- CaZrNi2Sb2 [P-4m2]: PBE density 6.66 g/cm³, energy above competing phases 4 meV/atom, cohesive energy 4.56 eV/atom
- IrVO4 [P-421m]: r2SCAN density 8.35 g/cm³, energy above competing phases 25 meV/atom, cohesive energy 5.64 eV/atom, states at Fermi level 0.14 per eV per atom
- AsN [Pca21]: r²SCAN+rVV10 density 4.66 g/cm³, energy above competing phases 280 meV/atom, cohesive energy 3.67 eV/atom
- TlAgP2S6 [C2]: r²SCAN+rVV10 density 4.24 g/cm³, cohesive energy 3.39 eV/atom
- Co3AgN [Pm-3m]: r2SCAN density 8.91 g/cm³, energy above competing phases 107 meV/atom, cohesive energy 4.26 eV/atom, states at Fermi level 0.32 per eV per atom
- USbS [P4/nmm]: PBE density 9.29 g/cm³, energy above competing phases 19 meV/atom, cohesive energy 4.92 eV/atom, states at Fermi level 1.51 per eV per atom
- Sc3BBi [Pm-3m]: PBE density 5.73 g/cm³, energy above competing phases 12 meV/atom, cohesive energy 4.81 eV/atom, states at Fermi level 0.60 per eV per atom
- Ba2TaN3 [Cmc21]: r2SCAN density 6.52 g/cm³, energy above competing phases 35 meV/atom, cohesive energy 5.69 eV/atom
- Cu2GeTe3 [Imm2]: r²SCAN+rVV10 density 6.11 g/cm³, energy above competing phases 13 meV/atom, cohesive energy 3.40 eV/atom, states at Fermi level 0.15 per eV per atom; vs experiment: Cu2GeTe3 (phase not stated): density 5.92 g/cm³
- hexagonal YPdAl [P-62m]: PBE density 6.11 g/cm³, energy above competing phases 11 meV/atom, cohesive energy 4.65 eV/atom, states at Fermi level 0.73 per eV per atom
- FeSbS3 [Pm]: r²SCAN+rVV10 density 4.20 g/cm³, energy above competing phases 160 meV/atom, cohesive energy 3.68 eV/atom
- Rh4Pt2BeAl6 [R-3m]: r2SCAN density 8.98 g/cm³, energy above competing phases 18 meV/atom, cohesive energy 5.57 eV/atom, states at Fermi level 0.12 per eV per atom